Formula, Symmetry, Case, Theory, Remark, Result
the reaction Rh(C2H4)2(Cp)* → Rh(cyclo[CCHCHCHCH])(C2H4)2* + H* on Rh(211) precovered with 7.9 O per nm², -, 1.78 nm² cell, RPBE//rev-vdW-DF2, "the barrier may be too high, as the path starts above the reactants' lowest state", transition-state energy referenced to the vapor-phase reactant 3.36 eV
gas-phase reaction HfCpCl3 + Si(NH2)(OSiH3)3 → Hf(NHSi(OSiH3)3)CpCl2 + HCl, -, second reactant: a molecular model of an amino group on oxide; surface modeled: silicon oxynitride, PW6B95-D3(BJ)//ωB97X-D3(BJ), "not checked against measurements; the saddle lies below the separated products; another of the model's groups binds in the highest saddle, which may lie too low", enthalpy of the singlet transition state relative to the separated reactants at 298 K 18.5 kJ mol⁻¹
wurtzite Al0.67Sc0.33N(0001) film sandwiched between Ti-terminated TiN(111) electrodes under short-circuit conditions, -, "8 cation planes thick, ordered alloy with zigzag chains of the rarer cation, rock-salt TiN strained to fit the film, abrupt single-domain model, with Ta in place of the metal of the electrode's first plane at its top interface, at the bottom electrode", PBEsol on r2SCAN+rVV10 geometries, the same calculation in r2SCAN+rVV10 missed its lab check; the electrode is strained by up to 5.6%; an electrode reconstructed; includes any change in the interface's bonding, change in electron barrier height on polarisation reversal (pointing away from the electrode minus towards it) -0.94 eV
Si (elemental silicon), Fd-3m, "Rh substituting for Si at an undissociated screw dislocation, Burgers vector 1/2⟨110⟩, line along ⟨110⟩, core structure: glide set, reconstructed with a double period, one defect per 15.4 Å of line", r²SCAN, this method missed its lab check, "segregation energy from the bulk (charge state +1) to the dislocation core (charge state -1), Fermi level at mid-gap, sign chosen so that positive means attraction 1.02 eV; Eb to the dislocation (q = 0, Eb > 0 attractive) 0.81 eV; Eb to the dislocation (q = -1, Eb > 0 attractive) 1.40 eV"
SiC (carborundum), P63mc, "Ta substituting for Si at the 90° Si-core basal Shockley partial, 4H polytype, Burgers vector 1/3⟨1-100⟩, line along ⟨11-20⟩, glide plane (0001), core structure: glide set, with the double-period reconstruction, one defect per 12.3 Å of line", HSE06 on r2SCAN geometries, not checked against measurements, "thermodynamically stable defect charge state at the core, midgap Fermi level 1 e; lowest-formation-energy charge state in the bulk crystal, EF at midgap 1 e; charge transition level ε(+1/0) at the dislocation core, relative to the bulk VBM 1.95 eV; charge transition level ε(+1/0) in the bulk, relative to the VBM 2.51 eV; charge transition level ε(0/-1) in the bulk, relative to the VBM 3.13 eV"
rutile SnO2, P42/mnm, "Co on Sn's site, net spin 1 μB at charge 0 and 2 μB at charge -1, in a metastable form at charge -1", HISS, "a lower electronic state was found; such barriers missed their lab check, and real ones can be far lower", "ΔEb for e⁻ capture (Marcus), initial charge state 0 0.49 eV; classical h⁺ capture barrier (CCD curve crossing, q_initial = -1) 0.24 eV; Eb (Marcus), hole capture, q = -1 0.13 eV"
C_O in the TiN(111)–m-HfO2(001)–TiN(111) capacitor stack, -, "1.4 Å from the outermost atomic plane of the electrode at interface 1, coordinated by 2 Hf and 1 Ti, 6.3×10¹³ cm⁻²", LAK, one site in one model; the defect moves or rebonds away from this site; only its sign was checked against measurements, change in the barrier to electrons at the gate electrode (positive when the effective work function goes up) -0.04 eV
TiSi (titanium monosilicide), Pnma, "Pt diffusing by the vacancy mechanism, on the Si site, paired with a V_Si, axes b < c < a, rich limits from the pure elements or spontaneous vacancy formation, competing phases ignored", optB86b-vdW on r2SCAN geometries, the same calculation in r2SCAN missed its lab check; an upper bound; diffusion in real samples may be far faster, diffusion activation energy at the equilibrium vacancy concentration under Ti-rich conditions 3.96 eV; diffusion activation energy at the equilibrium vacancy concentration under Si-rich conditions 5.51 eV
OH-terminated α-cristobalite SiO2(101) with 4.9 single Si-OH groups per nm², -, "those unreacted O-H bonds that were held in place (4 per cell) around the step O-HfI3* + H2S → O-HfI2(SH)* + HI (earlier: HfI4 binds at O-H and loses I as HI), cell covering 1.6 square nanometres", finite-field PBEsol, not checked against measurements; each bond is taken as a local mode, total IR intensity of their stretching modes before the reaction step (electric field normal to the surface) 253 km/mol
clean AlN(10-10) surface, -, "ordered monolayer of the carboxylic acid C9H18O2 (R-COOH → RCOO* + H*, R = octyl, H* on a surface anion), coverage 2.59 molecules nm⁻², 2 per surface cell", rev-vdW-DF2, this kind of calculation missed its lab check, "monolayer thickness d between the uppermost atoms of the uncoated substrate and of the molecules, neglecting H 7.2 Å"
aqueous species Ce(C6H12NO4)(H2O)4²⁺, -, "distorted dodecahedral, doublet, ligand bound by 2 alcohol OH, 1 amine N and 1 carboxyl O, protonated at coordinated alcohol O ×2; ligand, in any protonation state: bicinate", ωB97M-V/SMD//B3LYP-D4 with no outer waters, -, IAO partial charge of Ce 1.50 e; intrinsic atomic orbital charge on the bicinate ligand -0.17 e; IAO group charge averaged over the water ligands 0.17 e; most positive H atomic charge (IAO) 0.431 e; net spin population (α − β) on Ce 1.01
the transition state of the gas-phase ligand exchange RhF6 + SiCl4 → RhClF5 + SiCl3F, -, "quartet path, step 1 of 2", ωB97X-D3(BJ), -, Si-F internuclear distance for the bond formed in going from reactants to products 1.81 Å; Si–F Mayer BO (bond made in the reaction) 0.64
cubic dysprosium(III) oxide, -, "Al_Dy, Wyckoff 8a site, 6-fold coordinated by O, mean neighbour distance 2.28 Å", r²SCAN, this charge state isn't settled, dNN(Al–O) at q = +3 1.77 Å; off-center displacement of Al (charge state +3) 0.63 Å
amorphous InGaZnO4 with 6.9 OH per nm², -, "band of the bend of OH bonded to two Zn (mixed with the bend of OH bonded to Al and In; bend of OH bonded to Ga; the higher in wavenumber of 2 such; one mode per cell) at the reacting site before the step O-AlCl2* + H2O → O-AlCl(OH)* + HCl (earlier: AlCl3 monomer binds at O-H and loses Cl as HCl), 1.2 nm² cell", PBEsol, "not checked against measurements; one small patch, and a learned potential made the glass; rough, from few k-points", "infrared band strength per cell, summed over the two in-plane axes 360 km/mol"
monoclinic hafnium dioxide, P21/c, "(N_O–N_O) defect complex, O sites with 3 Hf ligands, mean bond length 2.08 Å, and 3 Hf ligands, mean bond length 2.08 Å, net spin moment 1 μB when the charge is +3 and 2 μB when it is +2, metastable geometry at charge +3", DD-r2SCAN + one-dimensional multiphonon theory with HSE06 coupling, "it has rearranged away from the named sites; the spin is unsure; the host also self-traps holes; the repulsion is overstated; such values missed their lab check badly, and real capture can be far faster", "direct nonradiative multiphonon hole capture cross section at T = 300 K, initial charge state +2 1.8e-21 cm²"
the reactant complex of the gas-phase protolysis Ta(CH3O)2Br3 + CH3OH → Ta(CH3O)3Br2 + HBr, -, singlet, ωB97X-D3(BJ), -, H-Br internuclear distance for the bond formed in going from reactants to products 2.50 Å; H–Br Mayer BO (bond made in the reaction) 0.04
"Rh(CO)2(ads) → Rh(CO)(ads) + CO(ads) on RhAl(110) (Al/Rh termination, Al precoverage 11.9 nm⁻²)", -, 1.01 nm² of surface per periodic cell, RPBE//rev-vdW-DF2, "the barrier may be too high, as the path starts above the reactants' lowest state", "Ea from the adsorbed reactant 1.01 eV; transition-state destabilisation relative to the clean surface, both energies referenced to the gas (positive = less stable) -0.18 eV"
monoclinic zirconium oxide, P21/c, "Tc_Zr, charge +1, spin 1, about C1 symmetry, nucleus: Zr with 7 O at 2.04 to 2.28 Å, 3.43 Å from the atom with the most spin", r2SCAN on HSE06 geometries, hardly checked against measurements for such a metal; the isotropic part is numerically unsure by about 3 MHz; the isotropic part lacks core polarization; in a test radical the isotropic part was over 25% off the all-electron value, isotropic ⁹¹Zr HFCC -5.68 MHz
elementary step *Al(CH3)3Cl + *MoCl4 → *Al(CH3)2Cl + *Mo(CH3)Cl4 on the Mo(111) surface, -, -, harmonic transition-state theory on RPBE//rev-vdW-DF2, "the path may rise further; the barrier may be far too high, as the path may not begin at the reactant's lowest pose; only an estimate, as no saddle converged; further bonds break past the saddle", "log10 of the forward rate coefficient in s⁻¹ per surface site at 200 °C, for unit coverages of the reactants 5.8; log10 of the forward rate coefficient in s⁻¹ per surface site at 300 °C, for unit coverages of the reactants 6.9; log10 of the forward rate coefficient in s⁻¹ per surface site at 400 °C, for unit coverages of the reactants 7.7; log10 kb (s⁻¹ per site, unit coverages) at 300 °C -3.3"
Al-for-Ga substitution with extra F near the interface of a-SiO2 capping a-InGaZnO4 (model 2), -, distance from interface 1 into the amorphous InGaZnO4: 4.1 Å, r²SCAN, one site in one model; a metastable level in HSE06; the glass itself may hold the carrier; includes a wider rearrangement of the stack; involves a charge at which the stack's own anions bond to each other; the same calculation in HSE06 missed its lab check, "ε(+1/0) − E_VBM, a-InGaZnO4 0.29 eV"
amorphous In-Ga-Zn oxide (In:Ga:Zn = 1:3:2), -, "In atom (neighbours O at 2.03, 2.15, 2.24, 2.35 and 2.53 Å; H at 1.88 Å; nearest metal Zn at 3.10 Å; 1.86 Å from the defect) at an O vacancy holding one H (charge +1; as H on metal; the missing O was bonded to 2 In and 1 Ga; nearest metals In at 1.9 Å, In at 2.1 Å, Ga at 2.8 Å, Zn at 3.3 Å and Ga at 3.4 Å)", r2SCAN ΔSCF, "not checked against measurements; a learned potential made the glass; without the cell's charged background, about 0.2 eV higher per unit of positive charge", XPS chemical shift ΔEb of the In 3d level relative to its mean in the defect-free film 0.30 eV
a shorted capacitor of polar (Pca21) ZrO2 (001) between Ir(111) electrodes, -, "8 cation planes thick, fcc Ir strained to fit the film, abrupt single-domain model, polarization counted from cubic fluorite", PBEsol with a finer k-mesh on r2SCAN+rVV10 geometries, the same calculation in HSE06 missed its lab check; the electrode is strained by up to 6.2%, hole Schottky barrier height with polarization pointing toward the interface 1.70 eV
As_Si point defect near the Si4O5N2/Si(001) interface, -, "distance to interface 2 = 1.6 Å, in a-Si4O5N2, nearest neighbors 1 × N, 3 × O", HISS, one site in one model; includes a wider rearrangement of the stack; not converged with the cell's size; the same calculation in HSE06 missed its lab check, (+1/0) charge transition level above the Si VBM 0.85 eV
"SiO2/4H-SiC (polar faces, model 4)", -, C atom (bonded to 1 C at 1.65 Å and 3 Si at 1.89 to 2.00 Å; 2.1 Å from the defect's centre; 1.3 Å into the 4H-SiC from the interface at the Si face (0001) of 4H-SiC) at a regular C-C bond with added 2 F (charge -2; 0.2 Å into the amorphous SiO2 from the interface at the Si face (0001) of 4H-SiC) in a stack, HSE06 ΔSCF, atoms' shifts narrowly missed their lab check; one small model of the interface; the passivant doesn't stay bonded at the defect, C 1s core-level shift (CLS) referenced to the average binding energy inside the 4H-SiC with the defect absent -0.43 eV